Computed values

When the surface step cyclo[CH(SiCl2)CHCHCHCH]* → cyclo[CH(SiCl)CHCHCHCH]* + Cl* on the Si-terminated C54-TiSi2(111) surface is calculated with harmonic transition-state theory on r2SCAN+rVV10//rev-vdW-DF2 (remark: the same calculation in rev-vdW-DF2 missed its lab check on barriers), the log10 of the forward rate coefficient in s⁻¹ at 200 °C is 10.6, the log10 of the forward rate coefficient in s⁻¹ at 300 °C is 11.0, the log10 of the forward rate coefficient in s⁻¹ at 400 °C is 11.3 and the 300 °C reverse rate constant per site at unit coverages, log10(k/s⁻¹) is 11.4. When the C–Te pair (neutral atoms, isolated) (lowest-energy state found, separate α and β spatial orbitals) is calculated with scalar-relativistic r2SCAN, the difference between the numbers of majority- and minority-spin electrons at 1 Å is 2, the difference between the numbers of majority- and minority-spin electrons at 1.1 Å is 0.00, the difference between the numbers of majority- and minority-spin electrons at 1.2 Å is 0.00, the difference between the numbers of majority- and minority-spin electrons at 1.3 Å is 0.00, the difference between the numbers of majority- and minority-spin electrons at 1.4 Å is 0.00 and the difference between the numbers of majority- and minority-spin electrons at 1.5 Å is 0.00. We ran ωB97M(2)//PBE0-D3(BJ) on the gas-phase reaction Rh(EtCp)(C2H4)2 + H2 → RhH(C2H4)2 + EtCpH (remark: not checked against measurements; the saddle lies below the separated products; oxidative addition wasn't searched) and found that its enthalpy of activation at 298 K (one step, relative to separated reactants) is 186.4 kJ mol⁻¹. When an isolated pair of neutral Ca and Ta atoms (lowest electronic state found, relative to the separate atoms) is calculated with scalar-relativistic MP2 (remark: not checked against measurements), the energy relative to the separated atoms at R = 0.4 Å is 3815.6 eV, the energy relative to the separated atoms at R = 0.45 Å is 2663.1 eV, the energy relative to the separated atoms at R = 0.5 Å is 1902.9 eV, the energy relative to the separated atoms at R = 0.6 Å is 1044.0 eV, the energy relative to the separated atoms at R = 0.7 Å is 609.4 eV and the energy relative to the separated atoms at R = 0.8 Å is 363.3 eV. We ran r2SCAN+rVV10 on polar orthorhombic HfO2 (space group Pca2₁) (-1% biaxially strained (111) film, homogeneous polarization reversal, O ions traversing the metal planes, Pbcm path) and found that its volume per cation site (TS) is 32.12 Å3 and its calculated Eg (at the transition state) is 4.93 eV. We ran transition-state theory on rev-vdW-DF2//r2SCAN+rVV10 on the reaction O-H* + MoO2Cl2 → O-MoO2Cl* + HCl at a full inhibitor layer of bis(dimethylamino)dimethylsilane (bound by SiMe2(NMe2)2 + H* → SiC4H12N* + C2H7N; 1.8 per nm²) on amorphous Al2O3 with 7.2 OH per nm² (1.11 nm² cell, gas at 10 Pa) (remark: not checked against measurements; one patch of a glass that a learned potential made; the slab has a lower form; with estimated vibrations) and found that its log₁₀ of the net reaction rate per surface site (s⁻¹) at 250 °C, side reactions ignored is 0.9, its log₁₀ of the net reaction rate per surface site (s⁻¹) at 400 °C, side reactions ignored is 0.6 and its log₁₀ of the net reaction rate per surface site (s⁻¹) at 550 °C, side reactions ignored is 0.4. When the decomposition of adsorbed cyclo[CH2CH2CH2CH2CH2CH2CH2CH] to adsorbed cyclo[CH2CH2CH2CH2CH2CH2CHCH] and adsorbed H on Si-terminated IrSi(011) (cell axes b < a < c) is calculated with rev-vdW-DF2, the TS C···H distance (bond cleavage) is 1.72 Å, the ν_imag of the transition state (magnitude, slab frozen) is 319 cm⁻¹, the net charge on the adsorbate at the saddle point (Bader partitioning) is -0.35 e and the ZPE correction to Ea,fwd is -0.18 eV. When the nearest metal to an H on metal at interstitial H (charge -1) in non-crystalline In–Ga–Zn oxide with [In]:[Ga]:[Zn] = 2:1:1 is calculated with HSE06 on r2SCAN geometries (remark: such values missed their lab check; a learned potential made the glass; some sites include a lasting rearrangement of the glass; most sites probably have a lower form), the average absolute value of e²qQ/h (C_Q) for ⁶⁷Zn at 10 such sites occupied by zinc is 20.3 MHz, the minimum magnitude of the ⁶⁷Zn quadrupolar coupling constant C_Q over 10 sites where that atom is Zn is 9.5 MHz, the maximum absolute nuclear quadrupole coupling constant C_Q of zinc-67 among 10 sites where that atom is zinc is 31.9 MHz, the 1σ spread in the magnitude of C_Q(⁶⁷Zn) across 10 Zn sites is 7.9 MHz, the absolute ⁷¹Ga C_Q (mean of 7 sites where that metal is Ga) is 16.7 MHz and the smallest magnitude of the ⁷¹Ga quadrupole coupling constant C_Q over 7 sites where the metal is Ga is 2.9 MHz. When Fe_Co at an edge ⟨a⟩ dislocation with a prismatic glide plane in hexagonal Co (P63/mmc) (Burgers vector b = 1/3⟨11-20⟩, dislocation line ∥ [0001], glide plane (1-100), defect spacing along the line 8.2 Å) is calculated with RPBE (remark: the same calculation in r2SCAN missed its lab check in other metals), the defect–dislocation binding energy, positive for attraction is 0.36 eV. We ran HSE06 on r2SCAN geometries on an O atom (bonded to 2 In and 2 Zn at 1.98 to 2.31 Å) in non-crystalline In–Ga–Zn oxide with [In]:[Ga]:[Zn] = 1:1:4 (no defects, quench #3) (remark: such values missed their lab check; a learned potential made the glass) and found that its ¹⁷O quadrupole coupling constant (C_Q) is 2.43 MHz. We ran HSE06+rVV10 on r2SCAN+rVV10 geometries on single Pb atom on freestanding single-vacancy (SV) graphene, one C atom removed (remark: the same calculation in r2SCAN+rVV10 missed its lab check) and found that its binding energy at the most stable site, relative to the free atom (positive = bound) is 3.70 eV, its penetration transition-state energy vs. free atom is 1.83 eV, its lowest-energy-site energy with respect to an adatom on the pristine monolayer is -3.24 eV and its energy difference between the penetration transition state and an adatom on the pristine sheet, positive if the transition state is higher is 2.29 eV. When In2O3 (cubic, Ia-3) with a substitutional Hf content of 9.5×10²⁰/cm³ (3.12% of In lattice sites) (charge-neutral periodic doping, site bonded to 6 oxygen atoms, cell fixed to the undoped r2SCAN lattice, dopant site symmetry 2, no spin-orbit interaction) is calculated with TASK on r2SCAN geometries (remark: not checked against measurements; another form is close in energy, and other methods may prefer it), the Fermi level relative to the conduction band minimum in the rigid-band model of the undoped host with the same number of electrons is 1.110 eV and the rigid-band density of states at the Fermi level of the undoped host at the same electron concentration is 1.6e+21 per eV per cm³.